DFT results

r2SCAN gives the V_{Rh}⁰ defect in cubic Laves phase CaRh₂ (24-atom host supercell) a density of electronic states g(E) within roughly 0.4 eV on either side of the Fermi level of 0.825 states/eV per atom.
SevenNet-0+D3(BJ) (machine-learned potential) gives BiSb₃Te₆ in Cm a cell volume per atom of 31.9 Å^3/atom.
r2SCAN+rVV10 gives a two-dimensional (2D) nanosheet of ZrSnSe₄ in C2/m (4-layer) a calculated bandgap energy of 0.00 eV.
PBE gives the (001) facet of AlPO₄ (aluminum orthophosphate) in P2₁ (d_slab = 13.5 Å) a surface energy of 0.87 J/m^2.
PBEsol gives the (001) facet of NaSb in P2₁/c (d_slab = 11.0 Å) a calculated minimum direct energy gap of 0.946 eV. As measured, bulk NaSb (P21/c) has a band gap of 0.82 eV.
RPBE predicts that the (112̄0) facet of wurtzite boron phosphide in P6₃mc (d_slab = 6.3 Å) has an IP of 5.65 eV.
PBE+D3(BJ) gives NbWTe4 in Cm an average interlayer distance d of 6.651 Å.
PBEsol gives the (010) surface of TaNbP2 in Pc (9.4 Å film) a surface energy of 2.54 J/m^2.
LDA predicts that Be₃MnCoZn₃ in P4̄m2 has a cell parameter a of 3.493 Å, a unit-cell edge length c of 6.721 Å, a calculated density of 6.827 g/cm3, an average nearest-neighbor distance ⟨dNN⟩ of 2.383 Å and an average distance between Mn and its 12 nearest neighbours of 2.485 Å.
PBE predicts that a (100)-cut slab of Ta₆C₅Si (roughly 10 Å in thickness, a {110} face of the cubic parent, outermost tantalum substituted with molybdenum) has a vacuum work function of 4.33 eV.
r2SCAN gives chalcopyrite MgSiAs2 in I-42d a formation energy from the elements of -0.42 eV per atom.
PBE predicts that ordered In₀.₆Al₀.₄As₀.₄Sb₀.₆ in Imm2 has a bulk modulus B0 of 46 GPa.
PBEsol gives the (100) facet of Rh2O3(II)-type indium sesquioxide (d_slab = 15.9 Å) an IP of 5.89 eV. In the lab, In2O3 (Ia-3) shows an ionisation energy of 8.15 eV.
SevenNet-l3i5 (machine-learned potential) gives the (001) facet of B31 nickel monosilicide (d_slab = 5.6 Å) a surface energy of 1.75 J/m^2.
PBE+D3(BJ) predicts that ScSbTe₃ in P2/m has a calculated bandgap energy of 0.16 eV.
PBE+D3(BJ) predicts that ordered BiBr₀.₅I₂.₅ in Cm has a lowest ω_opt(Γ) (< 0 if imaginary) of 32.29 cm^-1.
HSE06@PBE gives the (010) surface of In3Al2P2As3 in Cm (4.1 Å film) an IP of 5.86 eV.
r2SCAN gives CaZnCu₄ in Cmmm (remark: doubtful) a mixing energy relative to CaZn₅ and CaCu₅ in the P6/mmm structure of -19.21 meV atom⁻¹.
PBEsol predicts that the (110) surface of Ti3Co2NiSi3 in Amm2 (5.2 Å film) has a density of electronic states g(E) within roughly 0.2 eV on either side of the Fermi level of 0.956 states/eV per atom.
LDA gives a (001)-cut slab of AgCl (silver(I) chloride) (≈11-Å-thick layer) an electron affinity χ of 4.99 eV.
PBE predicts that the (001) surface of SnC in Fm-3m (7.1 Å film) (remark: doubtful: it includes the strain energy of another functional's geometry) has a surface energy of 0.57 J/m^2.
PBE predicts that the Ga_{Al}⁰ defect in ZnAlGaSe₄ in I4̄ (supercell size: 35 atoms, reference: pure elements) (remark: doubtful: it includes the strain energy of another functional's geometry) has an E_f of 0.64 eV.
PBE predicts that a two-dimensional (2D) nanosheet of ordered NbTe₀.₅S₀.₅Se has a density of electronic states g(E) within roughly 0.4 eV on either side of the Fermi level of 0.532 states/eV per atom.
r2SCAN predicts that the As_{Te} defect (site 3 of 4) in ordered W₀.₅Mo₀.₅Te₂ in P3̄m1 (1 out of 24) (remark: doubtful: it includes the strain energy of another functional's geometry) has an energy of substitution of 0.71 eV.